DFT results

Compound & Space group & Case & Functional & Remark & Result \\
\hline
orthorhombic CaNiIn$_{4}$ & Cmcm & - & G₀W₀@r2SCAN & - & lifetime of electrons at 2 eV by G0W0 12.7 fs; inelastic mean free path of electrons at 2 eV by G0W0 7.7 nm; inelastic mean free path of electrons at 5 eV by G0W0 1.0 nm; lifetime of holes at 2 eV by G0W0 4.8 fs; inelastic mean free path of holes at 2 eV by G0W0 1.0 nm \\
tetragonal RuIn$_{3}$ & P4$_{2}$/mnm & - & r²SCAN & - & volume 22.5 Å³/atom \\
orthorhombic Y$_{3}$Ge$_{7}$ & Cmmm & - & r2SCAN, for the best-conducting or the mean polarisation & - & energy of the lowest plasmon for the best-conducting or the mean polarisation 16.01 eV \\
tetragonal LiGdCl$_{4}$ & I4$_{1}$/a & - & Boltzmann equation in r2SCAN+rVV10 & without scattering by spins & ratio of the best direction's lattice thermal conductivity to the worst's at 300 K by the Boltzmann equation in r2SCAN 1.14; lattice thermal conductivity in its worst direction at 300 K by the Boltzmann equation in r2SCAN 1.55 W/(m K); mean lattice thermal conductivity in r2SCAN with dispersion forces at 300 K 1.62 W/(m K) \\
cubic ordered ZnTe$_{0.25}$Se$_{0.75}$ & P$\bar{4}$3m & - & r2SCAN+rVV10 & - & lattice thermal conductivity along a at 300 K by the Boltzmann equation in r2SCAN 13.95 W/(m K); lattice thermal conductivity along b at 300 K by the Boltzmann equation in r2SCAN 13.95 W/(m K); lattice thermal conductivity along c at 300 K by the Boltzmann equation in r2SCAN 13.95 W/(m K); free path beyond which half of the heat is carried at 300 K by the Boltzmann equation in r2SCAN 173.5 nm; mean lattice thermal conductivity with one isotope of each element at 300 K by the Boltzmann equation in r2SCAN 14.51 W/(m K); share of the heat-carrying phonons' scattering that is by four-phonon collisions at 300 K by the Boltzmann equation in r2SCAN 17.0 % \\
tetragonal ordered Mg$_{0.25}$Cd$_{0.5}$Zn$_{0.25}$S & I$\bar{4}$ & (110) surface plane & r2SCAN+rVV10 & - & surface energy 0.66 J/m2 \\
monoclinic Ca$_{2}$VN$_{3}$ & C2/c & (010) surface plane & r2SCAN+rVV10 & - & ionization potential 2.75 eV \\
double perovskite Ca$_{2}$FeWO$_{6}$ & - & gap: own, wavelength: 500, thickness: 500 & r2SCAN+U with independent particles and r2SCAN+U's gap, where absorption reaches 1 per μm & by direct transitions alone, 0.16 eV above the indirect gap & photon energy at which absorption reaches 1 per μm 1.93 eV \\
orthorhombic Hf$_{4}$SiC$_{2}$ & Cmcm & - & phonons alone in r2SCAN, at 300 K & - & mean free path of electrons at 300 K in r2SCAN 5.9 nm \\
Cu2SiTe2Se & Cmc21 & - & r²SCAN & - & formation energy -0.16 eV/atom \\
SrZnBr4 & I41/a & - & Boltzmann equation in r2SCAN & - & share of the lattice thermal conductivity that is tunnelling between modes in r2SCAN at 300 K 22.3 %; ratio of the best direction's lattice thermal conductivity to the worst's at 300 K by the Boltzmann equation in r2SCAN 1.53; lattice thermal conductivity in its worst direction at 300 K by the Boltzmann equation in r2SCAN 0.60 W/(m K); mean width of the phonons, as a share of their frequency, in r2SCAN at 300 K 3.9 %; mean lattice thermal conductivity at 300 K by the Boltzmann equation in r2SCAN 0.81 W/(m K) \\
hexagonal Ba$_{2}$Zn$_{3}$Al & P$\bar{6}$m2 & - & r²SCAN & the magnetic order is undecided & largest atomic moment 0.09 μB; magnetisation 0.01 T; size of the spin polarisation at Fermi level 8 % \\